DFT results

According to sX-LDA, Mg₅Se₄Te in I4/m has a theoretical energy band gap of 1.7 eV.